{"formula": "Os(0001) substrate with a pseudomorphic Fe coating", "xc": "r2SCAN+rVV10", "remark": "this method missed its lab check on wetting", "energy per atom to add monolayer 1 from the unstrained bulk metal (negative if it wets) [eV]": -0.01, "energy per atom to add monolayer 2 from the unstrained bulk metal [eV]": -0.06, "energy per atom to add monolayer 3 from the unstrained bulk metal [eV]": 0.16, "change in surface energy from the first monolayer, against the bulk metal [J/m²]": -0.02, "binding energy per atom of the first monolayer against free atoms (positive if bound) [eV]": 4.89, "energy per atom to bury the first monolayer under the substrate's top layer [eV]": 0.34}
{"formula": "W(100) substrate with a pseudomorphic Al coating", "xc": "rev-vdW-DF2", "remark": "the same calculation in r2SCAN+rVV10 missed its lab check on wetting", "energy per atom to add monolayer 1 from the unstrained bulk metal (negative if it wets) [eV]": -1.80, "energy per atom to add monolayer 2 from the unstrained bulk metal [eV]": 0.07, "energy per atom to add monolayer 3 from the unstrained bulk metal [eV]": -0.23, "change in surface energy from the first monolayer, against the bulk metal [J/m²]": -2.87, "binding energy per atom of the first monolayer against free atoms (positive if bound) [eV]": 5.15, "energy per atom to bury the first monolayer under the substrate's top layer [eV]": 2.32}
{"formula": "pseudomorphic Re on Os(0001)", "xc": "rev-vdW-DF2", "remark": "the same calculation in r2SCAN+rVV10 missed its lab check on wetting", "energy per atom to add monolayer 1 from the unstrained bulk metal (negative if it wets) [eV]": -0.12, "energy per atom to add monolayer 2 from the unstrained bulk metal [eV]": -0.06, "energy per atom to add monolayer 3 from the unstrained bulk metal [eV]": -0.06, "change in surface energy from the first monolayer, against the bulk metal [J/m²]": -0.29, "binding energy per atom of the first monolayer against free atoms (positive if bound) [eV]": 8.20, "energy per atom to bury the first monolayer under the substrate's top layer [eV]": -0.26}
{"formula": "Ag(100) substrate with a pseudomorphic Ir coating", "xc": "r2SCAN+rVV10", "remark": "this method missed its lab check on wetting", "energy per atom to add monolayer 1 from the unstrained bulk metal (negative if it wets) [eV]": 2.03, "energy per atom to add monolayer 2 from the unstrained bulk metal [eV]": -0.28, "energy per atom to add monolayer 3 from the unstrained bulk metal [eV]": 0.28, "change in surface energy from the first monolayer, against the bulk metal [J/m²]": 3.92, "binding energy per atom of the first monolayer against free atoms (positive if bound) [eV]": 5.55, "energy per atom to bury the first monolayer under the substrate's top layer [eV]": -0.68}
{"formula": "Au(110) substrate with a pseudomorphic Ti coating", "xc": "GGA-PBEsol", "remark": "the same calculation in r2SCAN+rVV10 missed its lab check on wetting", "energy per atom to add monolayer 1 from the unstrained bulk metal (negative if it wets) [eV]": -0.05, "energy per atom to add monolayer 2 from the unstrained bulk metal [eV]": 0.30, "energy per atom to add monolayer 3 from the unstrained bulk metal [eV]": -0.44, "change in surface energy from the first monolayer, against the bulk metal [J/m²]": -0.07, "binding energy per atom of the first monolayer against free atoms (positive if bound) [eV]": 5.87, "energy per atom to bury the first monolayer under the substrate's top layer [eV]": -0.80}
{"formula": "pseudomorphic Ti on clean TiC(100)", "xc": "r2SCAN+rVV10", "remark": "this method missed its lab check on wetting", "energy per atom to add monolayer 1 from the unstrained bulk metal (negative if it wets) [eV]": 0.00, "energy per atom to add monolayer 2 from the unstrained bulk metal [eV]": -0.25, "energy per atom to add monolayer 3 from the unstrained bulk metal [eV]": 0.18, "change in surface energy from the first monolayer, against the bulk metal [J/m²]": 0.00, "binding energy per atom of the first monolayer against free atoms (positive if bound) [eV]": 4.87}
{"formula": "Ag(100) substrate with a pseudomorphic Fe coating", "xc": "rev-vdW-DF2", "remark": "the same calculation in r2SCAN+rVV10 missed its lab check on wetting", "energy per atom to add monolayer 1 from the unstrained bulk metal (negative if it wets) [eV]": 1.50, "energy per atom to add monolayer 2 from the unstrained bulk metal [eV]": -0.14, "energy per atom to add monolayer 3 from the unstrained bulk metal [eV]": 0.07, "change in surface energy from the first monolayer, against the bulk metal [J/m²]": 2.85, "binding energy per atom of the first monolayer against free atoms (positive if bound) [eV]": 3.53, "energy per atom to bury the first monolayer under the substrate's top layer [eV]": -0.54}
{"formula": "Ni(110) substrate with a pseudomorphic Cu coating", "xc": "RPBE", "remark": "the same calculation in r2SCAN+rVV10 missed its lab check on wetting", "energy per atom to add monolayer 1 from the unstrained bulk metal (negative if it wets) [eV]": -0.26, "energy per atom to add monolayer 2 from the unstrained bulk metal [eV]": -0.02, "energy per atom to add monolayer 3 from the unstrained bulk metal [eV]": -0.01, "change in surface energy from the first monolayer, against the bulk metal [J/m²]": -0.47, "binding energy per atom of the first monolayer against free atoms (positive if bound) [eV]": 3.30, "energy per atom to bury the first monolayer under the substrate's top layer [eV]": 0.40}
{"formula": "pseudomorphic Pt on clean TiC(100)", "xc": "GGA-PBEsol", "remark": "the same calculation in r2SCAN+rVV10 missed its lab check on wetting", "energy per atom to add monolayer 1 from the unstrained bulk metal (negative if it wets) [eV]": 0.33, "energy per atom to add monolayer 2 from the unstrained bulk metal [eV]": 0.01, "energy per atom to add monolayer 3 from the unstrained bulk metal [eV]": 0.18, "change in surface energy from the first monolayer, against the bulk metal [J/m²]": 0.57}
{"formula": "Re(0001) substrate with a pseudomorphic Nb coating", "xc": "rev-vdW-DF2", "remark": "the same calculation in r2SCAN+rVV10 missed its lab check on wetting", "energy per atom to add monolayer 1 from the unstrained bulk metal (negative if it wets) [eV]": 0.06, "change in surface energy from the first monolayer, against the bulk metal [J/m²]": 0.14, "energy per atom to bury the first monolayer under the substrate's top layer [eV]": 0.37}
{"formula": "pseudomorphic Pd on bare θ-TaN(0001), ending in Ta", "xc": "RPBE", "remark": "the same calculation in r2SCAN+rVV10 missed its lab check on wetting; this method wrongly makes the bulk metal magnetic", "energy per atom to add monolayer 1 from the unstrained bulk metal (negative if it wets) [eV]": -1.27, "energy per atom to add monolayer 2 from the unstrained bulk metal [eV]": 0.00, "energy per atom to add monolayer 3 from the unstrained bulk metal [eV]": 0.14, "change in surface energy from the first monolayer, against the bulk metal [J/m²]": -2.73}
{"formula": "pseudomorphic Au on clean TaC(100)", "xc": "GGA-PBEsol", "remark": "the same calculation in r2SCAN+rVV10 missed its lab check on wetting", "energy per atom to add monolayer 1 from the unstrained bulk metal (negative if it wets) [eV]": 0.73, "energy per atom to add monolayer 2 from the unstrained bulk metal [eV]": -0.34, "energy per atom to add monolayer 3 from the unstrained bulk metal [eV]": -0.01, "change in surface energy from the first monolayer, against the bulk metal [J/m²]": 1.18, "binding energy per atom of the first monolayer against free atoms (positive if bound) [eV]": 3.00}
{"formula": "pseudomorphic Re on clean TiC(100)", "xc": "rev-vdW-DF2", "remark": "the same calculation in r2SCAN+rVV10 missed its lab check on wetting", "energy per atom to add monolayer 1 from the unstrained bulk metal (negative if it wets) [eV]": 1.75, "energy per atom to add monolayer 2 from the unstrained bulk metal [eV]": -0.93, "energy per atom to add monolayer 3 from the unstrained bulk metal [eV]": 0.76, "change in surface energy from the first monolayer, against the bulk metal [J/m²]": 3.00, "binding energy per atom of the first monolayer against free atoms (positive if bound) [eV]": 6.33}
{"formula": "pseudomorphic Zr on clean TiN(100)", "xc": "r2SCAN+rVV10", "remark": "this method missed its lab check on wetting", "energy per atom to add monolayer 1 from the unstrained bulk metal (negative if it wets) [eV]": -0.07, "energy per atom to add monolayer 2 from the unstrained bulk metal [eV]": 0.12, "energy per atom to add monolayer 3 from the unstrained bulk metal [eV]": 0.02, "change in surface energy from the first monolayer, against the bulk metal [J/m²]": -0.13, "binding energy per atom of the first monolayer against free atoms (positive if bound) [eV]": 6.03}
{"formula": "Ta(110) substrate with a pseudomorphic Au coating", "xc": "rev-vdW-DF2", "remark": "the same calculation in r2SCAN+rVV10 missed its lab check on wetting", "energy per atom to add monolayer 1 from the unstrained bulk metal (negative if it wets) [eV]": -0.79, "energy per atom to add monolayer 2 from the unstrained bulk metal [eV]": -0.16, "energy per atom to add monolayer 3 from the unstrained bulk metal [eV]": 0.07, "change in surface energy from the first monolayer, against the bulk metal [J/m²]": -1.65, "binding energy per atom of the first monolayer against free atoms (positive if bound) [eV]": 4.16, "energy per atom to bury the first monolayer under the substrate's top layer [eV]": 1.09}
{"formula": "Mg(0001) substrate with a pseudomorphic Nb coating", "xc": "GGA-PBEsol", "remark": "the same calculation in r2SCAN+rVV10 missed its lab check on wetting", "energy per atom to add monolayer 1 from the unstrained bulk metal (negative if it wets) [eV]": 1.90, "energy per atom to add monolayer 2 from the unstrained bulk metal [eV]": -0.31, "energy per atom to add monolayer 3 from the unstrained bulk metal [eV]": 0.23, "change in surface energy from the first monolayer, against the bulk metal [J/m²]": 3.48, "energy per atom to bury the first monolayer under the substrate's top layer [eV]": -0.76}
{"formula": "Ni(100) substrate with a pseudomorphic Os coating", "xc": "rev-vdW-DF2", "remark": "the same calculation in r2SCAN+rVV10 missed its lab check on wetting", "energy per atom to add monolayer 1 from the unstrained bulk metal (negative if it wets) [eV]": 0.91, "energy per atom to add monolayer 2 from the unstrained bulk metal [eV]": 1.14, "energy per atom to add monolayer 3 from the unstrained bulk metal [eV]": 0.77, "change in surface energy from the first monolayer, against the bulk metal [J/m²]": 2.37, "binding energy per atom of the first monolayer against free atoms (positive if bound) [eV]": 7.81, "energy per atom to bury the first monolayer under the substrate's top layer [eV]": -0.20}
{"formula": "Cu(100) substrate with a pseudomorphic Fe coating", "xc": "rev-vdW-DF2", "remark": "the same calculation in r2SCAN+rVV10 missed its lab check on wetting", "energy per atom to add monolayer 1 from the unstrained bulk metal (negative if it wets) [eV]": 0.68, "energy per atom to add monolayer 2 from the unstrained bulk metal [eV]": 0.03, "energy per atom to add monolayer 3 from the unstrained bulk metal [eV]": 0.17, "change in surface energy from the first monolayer, against the bulk metal [J/m²]": 1.67, "binding energy per atom of the first monolayer against free atoms (positive if bound) [eV]": 4.35, "energy per atom to bury the first monolayer under the substrate's top layer [eV]": -0.32}
{"formula": "pseudomorphic Pd on Ru(0001)", "xc": "rev-vdW-DF2", "remark": "the same calculation in r2SCAN+rVV10 missed its lab check on wetting", "energy per atom to add monolayer 1 from the unstrained bulk metal (negative if it wets) [eV]": -0.49, "energy per atom to add monolayer 2 from the unstrained bulk metal [eV]": 0.03, "energy per atom to add monolayer 3 from the unstrained bulk metal [eV]": 0.03, "change in surface energy from the first monolayer, against the bulk metal [J/m²]": -1.24, "binding energy per atom of the first monolayer against free atoms (positive if bound) [eV]": 4.51, "energy per atom to bury the first monolayer under the substrate's top layer [eV]": 0.99}
{"formula": "pseudomorphic Ir on clean ZrN(100)", "xc": "r2SCAN+rVV10", "remark": "this method missed its lab check on wetting", "energy per atom to add monolayer 1 from the unstrained bulk metal (negative if it wets) [eV]": 1.58, "change in surface energy from the first monolayer, against the bulk metal [J/m²]": 2.41, "binding energy per atom of the first monolayer against free atoms (positive if bound) [eV]": 6.00}
{"formula": "Ir(111) substrate with a pseudomorphic Fe coating", "xc": "RPBE", "remark": "the same calculation in r2SCAN+rVV10 missed its lab check on wetting", "energy per atom to add monolayer 1 from the unstrained bulk metal (negative if it wets) [eV]": 0.06, "change in surface energy from the first monolayer, against the bulk metal [J/m²]": 0.14, "binding energy per atom of the first monolayer against free atoms (positive if bound) [eV]": 4.21, "energy per atom to bury the first monolayer under the substrate's top layer [eV]": -0.39}
{"formula": "pseudomorphic Mo on V(100)", "xc": "RPBE", "remark": "the same calculation in r2SCAN+rVV10 missed its lab check on wetting; the slab's magnetism may be an artefact", "energy per atom to add monolayer 1 from the unstrained bulk metal (negative if it wets) [eV]": 0.22, "energy per atom to add monolayer 2 from the unstrained bulk metal [eV]": 0.12, "energy per atom to add monolayer 3 from the unstrained bulk metal [eV]": 0.20, "change in surface energy from the first monolayer, against the bulk metal [J/m²]": 0.39, "binding energy per atom of the first monolayer against free atoms (positive if bound) [eV]": 5.43, "energy per atom to bury the first monolayer under the substrate's top layer [eV]": -0.24}
{"formula": "pseudomorphic W on monolayer WSe2", "xc": "rev-vdW-DF2", "remark": "the same calculation in r2SCAN+rVV10 missed its lab check on wetting; a form with a torn or sheared substrate is lower", "energy per atom to add monolayer 1 from the unstrained bulk metal (negative if it wets) [eV]": 4.48, "energy per atom to add monolayer 2 from the unstrained bulk metal [eV]": -1.03, "change in surface energy from the first monolayer, against the bulk metal [J/m²]": 7.60, "binding energy per atom of the first monolayer against free atoms (positive if bound) [eV]": 4.25}
{"formula": "pseudomorphic Mo on Ta(110)", "xc": "rev-vdW-DF2", "remark": "the same calculation in r2SCAN+rVV10 missed its lab check on wetting", "energy per atom to add monolayer 1 from the unstrained bulk metal (negative if it wets) [eV]": 0.10, "energy per atom to add monolayer 2 from the unstrained bulk metal [eV]": 0.08, "energy per atom to add monolayer 3 from the unstrained bulk metal [eV]": 0.08, "change in surface energy from the first monolayer, against the bulk metal [J/m²]": 0.21, "binding energy per atom of the first monolayer against free atoms (positive if bound) [eV]": 6.66, "energy per atom to bury the first monolayer under the substrate's top layer [eV]": -0.20}
{"formula": "coherently strained Mg film on bare cubic TaN(100)", "xc": "rev-vdW-DF2", "remark": "the same calculation in r2SCAN+rVV10 missed its lab check on wetting; depends on the slab's thickness, as the crystal is unstable; a soft, vacancy-free slab, unlike the real crystal; the slab's layers can slide, which moves energies by 0.2 eV", "energy per atom to add monolayer 1 from the unstrained bulk metal (negative if it wets) [eV]": -0.23, "energy per atom to add monolayer 2 from the unstrained bulk metal [eV]": 0.01, "change in surface energy from the first monolayer, against the bulk metal [J/m²]": -0.38, "binding energy per atom of the first monolayer against free atoms (positive if bound) [eV]": 1.60}
{"formula": "pseudomorphic Mo on Al(100)", "xc": "r2SCAN+rVV10", "remark": "this method missed its lab check on wetting", "energy per atom to add monolayer 1 from the unstrained bulk metal (negative if it wets) [eV]": 1.12, "energy per atom to add monolayer 2 from the unstrained bulk metal [eV]": 0.49, "energy per atom to add monolayer 3 from the unstrained bulk metal [eV]": 0.46, "change in surface energy from the first monolayer, against the bulk metal [J/m²]": 2.26, "binding energy per atom of the first monolayer against free atoms (positive if bound) [eV]": 4.87, "energy per atom to bury the first monolayer under the substrate's top layer [eV]": -0.99}
{"formula": "Au(100) substrate with a pseudomorphic Re coating", "xc": "r2SCAN+rVV10", "remark": "this method missed its lab check on wetting", "energy per atom to add monolayer 1 from the unstrained bulk metal (negative if it wets) [eV]": 2.72, "energy per atom to add monolayer 2 from the unstrained bulk metal [eV]": -0.83, "energy per atom to add monolayer 3 from the unstrained bulk metal [eV]": 0.77, "change in surface energy from the first monolayer, against the bulk metal [J/m²]": 5.19, "binding energy per atom of the first monolayer against free atoms (positive if bound) [eV]": 5.24, "energy per atom to bury the first monolayer under the substrate's top layer [eV]": -1.10}
{"formula": "V(100) substrate with a pseudomorphic Hf coating", "xc": "r2SCAN+rVV10", "remark": "this method missed its lab check on wetting; the slab's magnetism may be an artefact", "energy per atom to add monolayer 1 from the unstrained bulk metal (negative if it wets) [eV]": -0.28, "energy per atom to add monolayer 2 from the unstrained bulk metal [eV]": 0.31, "energy per atom to add monolayer 3 from the unstrained bulk metal [eV]": 0.02, "change in surface energy from the first monolayer, against the bulk metal [J/m²]": -0.51, "binding energy per atom of the first monolayer against free atoms (positive if bound) [eV]": 6.97, "energy per atom to bury the first monolayer under the substrate's top layer [eV]": 0.75}
{"formula": "pseudomorphic Ta on bare TaC(100)", "xc": "RPBE", "remark": "the same calculation in r2SCAN+rVV10 missed its lab check on wetting", "energy per atom to add monolayer 1 from the unstrained bulk metal (negative if it wets) [eV]": 0.79, "energy per atom to add monolayer 2 from the unstrained bulk metal [eV]": 0.06, "energy per atom to add monolayer 3 from the unstrained bulk metal [eV]": -0.16, "change in surface energy from the first monolayer, against the bulk metal [J/m²]": 1.27, "binding energy per atom of the first monolayer against free atoms (positive if bound) [eV]": 6.69}
{"formula": "pseudomorphic Al on clean ZrN(100)", "xc": "rev-vdW-DF2", "remark": "the same calculation in r2SCAN+rVV10 missed its lab check on wetting", "energy per atom to add monolayer 1 from the unstrained bulk metal (negative if it wets) [eV]": -0.03, "energy per atom to add monolayer 2 from the unstrained bulk metal [eV]": 0.13, "energy per atom to add monolayer 3 from the unstrained bulk metal [eV]": 0.19, "change in surface energy from the first monolayer, against the bulk metal [J/m²]": -0.04, "binding energy per atom of the first monolayer against free atoms (positive if bound) [eV]": 3.38}
{"formula": "Pd(110) substrate with a pseudomorphic V coating", "xc": "rev-vdW-DF2", "remark": "the same calculation in r2SCAN+rVV10 missed its lab check on wetting", "energy per atom to add monolayer 1 from the unstrained bulk metal (negative if it wets) [eV]": -0.07, "energy per atom to add monolayer 2 from the unstrained bulk metal [eV]": 0.49, "energy per atom to add monolayer 3 from the unstrained bulk metal [eV]": -0.40, "change in surface energy from the first monolayer, against the bulk metal [J/m²]": -0.10, "energy per atom to bury the first monolayer under the substrate's top layer [eV]": -0.67}
{"formula": "pseudomorphic Ir on Cu(110)", "xc": "rev-vdW-DF2", "remark": "the same calculation in r2SCAN+rVV10 missed its lab check on wetting", "energy per atom to add monolayer 1 from the unstrained bulk metal (negative if it wets) [eV]": 1.11, "energy per atom to add monolayer 2 from the unstrained bulk metal [eV]": 0.02, "energy per atom to add monolayer 3 from the unstrained bulk metal [eV]": 0.47, "change in surface energy from the first monolayer, against the bulk metal [J/m²]": 1.94, "binding energy per atom of the first monolayer against free atoms (positive if bound) [eV]": 6.60, "energy per atom to bury the first monolayer under the substrate's top layer [eV]": -0.64}